WRhNi2 (I4/mmm), -1% biaxial strain in the (100) plane
functional: HSE
remark: doubtful: the average over energy may be far from the value at the Fermi level itself, and can even change the other way
density of states within about 0.2 eV of the Fermi energy: 0.463 states/eV per atom

tetragonal Co$_4$MoSc$_3$ (P4/mmm, no. 123)
functional: GGA-PBEsol
density of states within about 0.2 eV of the Fermi energy: 0.748 states/eV per atom
spin polarization near the Fermi level: 24.46 %
largest local magnetic moment (spin contribution): 1.137 μ_B

tetragonal Pd$_2$RuV (P4/mmm, no. 123)
functional: TM
density of states within about 0.2 eV of the Fermi energy: 0.869 states/eV per atom
Fermi-surface average of v$_F$: 2.989 10⁵ m/s

rhombohedral HfTiN$_2$ (R-3m, no. 166), 4 GPa
functional: r²SCAN
density of states within about 0.2 eV of the Fermi energy: 0.382 states/eV per atom
Fermi-surface average of v$_F$: 6.588 10⁵ m/s

tetragonal AuMo$_2$ (I4/mmm, no. 139), 10 GPa
functional: r²SCAN
density of states within about 0.2 eV of the Fermi energy: 0.648 states/eV per atom
Fermi-surface average of v$_F$: 5.933 10⁵ m/s

hexagonal AuCaSb (P6$_3$mc, no. 186), +2.4% equibiaxial strain in (10-10)
functional: rVV10
density of states within about 0.2 eV of the Fermi energy: 0.090 states/eV per atom

hexagonal ScSb (P6$_3$/mmc, no. 194)
functional: WC
density of states within about 0.2 eV of the Fermi energy: 0.241 states/eV per atom
Fermi-surface average of v$_F$: 4.820 10⁵ m/s

PtS2 (Pnnm)
functional: r²SCAN
density of states within about 0.2 eV of the Fermi energy: 0.371 states/eV per atom

IrPtNiSi3 (Pmm2), on the lattice of CoPtNiSi3
functional: mBEEF
density of states within about 0.2 eV of the Fermi energy: 0.449 states/eV per atom

orthorhombic ZnFe$_2$Hf$_2$ (Immm, no. 71)
functional: vdW-DF-cx
density of states within about 0.2 eV of the Fermi energy: 0.727 states/eV per atom

orthorhombic NiZr$_3$Ge$_2$Si$_2$ (Pmm2, no. 25)
functional: BEEF-vdW
density of states within about 0.2 eV of the Fermi energy: 0.405 states/eV per atom

tetragonal MoTiNb$_2$ (P4/mmm, no. 123), constrained to the Nb$_2$WMo lattice
functional: HSE
density of states within about 0.2 eV of the Fermi energy: 0.971 states/eV per atom
Fermi-surface average of v$_F$: 5.234 10⁵ m/s

hexagonal Al$_3$Ti$_2$Hf$_2$ (P6/mmm, no. 191), uniaxial [1-100] strain of +3%
functional: LAK
density of states within about 0.2 eV of the Fermi energy: 0.407 states/eV per atom

tetragonal Rh$_4$Co (I4/m, no. 87), constrained to the IrRh$_4$ lattice
functional: optB88-vdW
density of states within about 0.2 eV of the Fermi energy: 1.503 states/eV per atom
spin polarization near the Fermi level: -3.50 %
largest local magnetic moment (spin contribution): 1.642 μ_B

trigonal Pt$_2$TiSe$_3$Te$_3$ (P3m1, no. 156), constrained to the HfPt$_2$Se$_3$Te$_3$ lattice
functional: rev-vdW-DF2
density of states within about 0.2 eV of the Fermi energy: 0.339 states/eV per atom

La2Pt3In3 (Amm2)
functional: optB88-vdW
density of states within about 0.2 eV of the Fermi energy: 0.484 states/eV per atom

MnO (P63mc)
functional: GGA-PBEsol
density of states within about 0.2 eV of the Fermi energy: 0.262 states/eV per atom
spin polarization near the Fermi level: -24.11 %
largest local magnetic moment (spin contribution): 4.406 μ_B
lab value: MnO (Fm-3m): ordered moment = 4.79 μB (for Mn)

trigonal In$_2$Ag$_3$ (P-3m1, no. 164)
functional: MS2
density of states within about 0.2 eV of the Fermi energy: 0.263 states/eV per atom

cubic Mn$_3$Si (Pm-3n, no. 223), without spin polarization
functional: MS-B86bl
density of states within about 0.2 eV of the Fermi energy: 1.425 states/eV per atom

tetragonal NiPtCoMn$_3$ (P4mm, no. 99)
functional: r²SCAN
density of states within about 0.2 eV of the Fermi energy: 0.236 states/eV per atom
spin polarization near the Fermi level: 39.65 %
largest local magnetic moment (spin contribution): 3.863 μ_B

LaGe3 (P63/mmc)
functional: r2SCAN-L
remark: doubtful
density of states within about 0.2 eV of the Fermi energy: 0.358 states/eV per atom

rhombohedral ZnNi$_2$AgSc$_4$ (R-3m, no. 166)
functional: r²SCAN
density of states within about 0.2 eV of the Fermi energy: 0.691 states/eV per atom
G$_{Hill}$: 37.14 GPa
E$_{VRH}$: 99.08 GPa
second-order elastic constant C$_{11}$: 152.5 GPa
second-order elastic constant C$_{12}$: 75.47 GPa
second-order elastic constant C$_{13}$: 72.70 GPa

La4Zn2Ga (R-3m)
functional: AM05
density of states within about 0.2 eV of the Fermi energy: 1.157 states/eV per atom

rhombohedral IrMn$_3$Hf$_2$ (R-3m, no. 166), spin-parallel state
functional: MS-B86bl
density of states within about 0.2 eV of the Fermi energy: 0.836 states/eV per atom
spin polarization near the Fermi level: 16.13 %
largest local magnetic moment (spin contribution): 1.838 μ_B